First-principles data

When Zr-site W (W_{Zr}) in baddeleyite (O₂Zr) (charge 0, spin 1, about C1 symmetry, nucleus: O with 3 Zr at 2.17 to 2.28 Å and 1 W at 2.20 Å, 2.2 Å from the atom with the most spin) is calculated with PBEsol on HSE06 geometries, the isotropic ¹⁷O hyperfine coupling a is 0.91 MHz, the axial ¹⁷O hyperfine coupling b (A∥ = a + 2b) is 1.72 MHz, the quadrupole coupling eQVzz/h of ¹⁷O is -1.77 MHz and the net spin on the atom (in its Voronoi cell) is 0.042 electrons.
When Ga-site Au (Au_{Ga}) in β-Ga₂O₃ (C2/m) (charge +1, spin 1/2, on the Ga site with 6 O at a mean 2.00 Å, about C1 symmetry, nucleus: O with 2 Ga at 1.84 to 1.93 Å and 1 Au at 2.18 Å, 2.18 Å from the atom with the most spin) is calculated with hybrid DFT (HSE06), the isotropic ¹⁷O hyperfine coupling a is -91.4 MHz, the axial ¹⁷O hyperfine coupling b (A∥ = a + 2b) is -47.7 MHz, the quadrupole coupling eQVzz/h of ¹⁷O is 6.58 MHz, the field-gradient asymmetry η is 0.50, the net spin on the atom (in its Voronoi cell) is 0.286 electrons and the net s spin on the atom (in its PAW sphere) is 0.013 electrons.
We ran r2SCAN on HSE06 geometries on N on O's site next to N on O's site in θ-Al2O3 (C2/m) (charge +1, spin 1/2, on the O site with 3 Al at a mean 1.79 Å and the O site with 3 Al at a mean 1.79 Å, about C2h symmetry, nucleus: O with 4 Al at 1.76 to 2.00 Å, 2.61 Å from the atom with the most spin, mean of 4 alike) (remark: this charge is never the stable one; in a test radical the isotropic part was over 25% off the all-electron value) and found that its isotropic ¹⁷O hyperfine coupling a is 1.89 MHz and its axial ¹⁷O hyperfine coupling b (A∥ = a + 2b) is -0.67 MHz.
When W on Hf's site in HfZrO4 (Pc) (polar orthorhombic phase, Hf and Zr in alternate (001) planes, charge 0, spin 1, about C1 symmetry, nucleus: O with 1 W at 2.09 Å, 2 Zr at 2.16 to 2.27 Å and 1 Hf at 2.23 Å, 2.09 Å from the atom with the most spin) is calculated with r2SCAN on HSE06 geometries (remark: in a test radical the isotropic part was over 25% off the all-electron value), the isotropic ¹⁷O hyperfine coupling a is -2.52 MHz and the axial ¹⁷O hyperfine coupling b (A∥ = a + 2b) is 1.72 MHz.
We ran hybrid DFT (HSE06) on Cd on Ge's site in rutile GeO2 (P42/mnm) (charge -1, spin 1/2, about D2h symmetry, nucleus: O with 2 Ge at 1.79 Å and 1 Cd at 2.11 Å, 2.11 Å from the atom with the most spin, mean of 2 alike) and found that its isotropic ¹⁷O hyperfine coupling a is 8.39 MHz, its axial ¹⁷O hyperfine coupling b (A∥ = a + 2b) is -0.08 MHz, its net spin on the atom (in its Voronoi cell) is -0.005 electrons, its net s spin on the atom (in its PAW sphere) is -0.001 electrons and its net p spin on the atom (in its PAW sphere) is -0.002 electrons.
When Lu on Hf's site next to S on O's site in monoclinic HfO2 (P21/c) (charge 0, spin 1/2, on the O site with 3 Hf at a mean 2.08 Å, about C1 symmetry, nucleus: O with 3 Hf at 2.06 to 2.23 Å and 1 S at 2.35 Å, 2.35 Å from the atom with the most spin) is calculated with r2SCAN on HSE06 geometries (remark: this charge is never the stable one; in a test radical the isotropic part was over 25% off the all-electron value), the isotropic ¹⁷O hyperfine coupling a is -65.1 MHz and the axial ¹⁷O hyperfine coupling b (A∥ = a + 2b) is -45.0 MHz.
When Si-site Ge adjacent to O-site S (Ge_{Si}–S_{O}) in α-quartz O₂Si (charge +1, spin 1/2, about C1 symmetry, nucleus: O with 2 Si at 1.62 Å, 3.31 Å from the atom with the most spin) is calculated with DD-PBE0 on HSE06 geometries, the isotropic ¹⁷O hyperfine coupling a is -5.21 MHz, the axial ¹⁷O hyperfine coupling b (A∥ = a + 2b) is -1.73 MHz, the quadrupole coupling eQVzz/h of ¹⁷O is -5.37 MHz and the net spin on the atom (in its Voronoi cell) is 0.013 electrons.
We ran PBEsol on HSE06 geometries on Al on Si's site next to Al on Si's site in HfSiO4 (I41/amd) (charge -1, spin 1/2, about Cs symmetry, nucleus: O with 1 Al at 1.73 Å and 2 Hf at 2.04 to 2.18 Å, 2.75 Å from the atom with the most spin, mean of 2 alike) (remark: this charge is never the stable one) and found that its isotropic ¹⁷O hyperfine coupling a is -3.86 MHz, its axial ¹⁷O hyperfine coupling b (A∥ = a + 2b) is -11.9 MHz, its quadrupole coupling eQVzz/h of ¹⁷O is -0.55 MHz and its net spin on the atom (in its Voronoi cell) is 0.077 electrons.
We ran hybrid DFT (HSE06) on Ti-site Cr (Cr_{Ti}) in rutile O₂Ti (P4₂/mnm) (charge 0, spin 1, about C2 symmetry, nucleus: O with 2 Ti at 1.93 to 1.96 Å and 1 Cr at 1.94 Å, 1.94 Å from the atom with the most spin, mean of 2 alike) and found that its isotropic ¹⁷O hyperfine coupling a is 2.29 MHz, its axial ¹⁷O hyperfine coupling b (A∥ = a + 2b) is 1.98 MHz, its quadrupole coupling eQVzz/h of ¹⁷O is -2.65 MHz, its field-gradient asymmetry η is 0.89, its net spin on the atom (in its Voronoi cell) is 0.010 electrons and its net s spin on the atom (in its PAW sphere) is -0.001 electrons.
We ran PBEsol on HSE06 geometries on Zn-site vanadium in OZn (charge +1, spin 1, about C3v symmetry, nucleus: O with 1 V at 1.92 Å and 3 Zn at 2.02 Å, 1.92 Å from the atom with the most spin) and found that its isotropic ¹⁷O hyperfine coupling a is 1.18 MHz, its axial ¹⁷O hyperfine coupling b (A∥ = a + 2b) is 2.09 MHz, its quadrupole coupling eQVzz/h of ¹⁷O is -0.01 MHz and its net spin on the atom (in its Voronoi cell) is 0.031 electrons.
We ran DD-PBE0 on HSE06 geometries on O-site F adjacent to a Si vacancy (F_{O}–V_{Si}) in tetragonal O₄SiZr (I4₁/amd) (charge 0, spin 1/2, about Cs symmetry, nucleus: O with 1 O at 1.31 Å and 2 Zr at 2.17 to 2.84 Å, with the most spin, mean of 2 alike) and found that its isotropic ¹⁷O hyperfine coupling a is -43.4 MHz, its axial ¹⁷O hyperfine coupling b (A∥ = a + 2b) is -87.1 MHz, its quadrupole coupling eQVzz/h of ¹⁷O is -13.7 MHz and its net spin on the atom (in its Voronoi cell) is 0.500 electrons.